Simulation summary

crystal; case; functional; remark; result
acetylacetone (enol) adsorbed on α-cristobalite SiO2(101) with 4.9 F per nm²; molecularly adsorbed at 0.61 per nm²; HSE06-D3//r2SCAN+rVV10; not checked against measurements; adsorption energy E_ads (negative = exothermic) -0.54 eV
CO adsorbed on Ru(0001)-(2×2)-O with 0.25 ML O in hcp hollows; molecularly adsorbed at 0.99 per nm²; r2SCAN+rVV10; not checked against measurements; adsorption energy E_ads (negative = exothermic) -2.19 eV
atomic F adsorbed on bare Si(111), with adatoms and rest atoms (2×2); surface coverage 0.65 /nm²; RPBE-D3//r2SCAN+rVV10; "the same calculation in r2SCAN+rVV10 missed its lab check; the gap nearly closes, so it's sensitive to the cell and method"; "adsorption energy E_ads (negative = exothermic) -5.25 eV; adsorption energy referenced to half a gas-phase F2 molecule -4.27 eV"
MoCl5 adsorbed on bare β-Mo2N(001); coverage 0.69 per nm², intact; vdW-DF2; "the same calculation in r2SCAN+rVV10 missed its lab check; the surface is metastable, as it has a lower form"; adsorption energy E_ads (negative = exothermic) -5.39 eV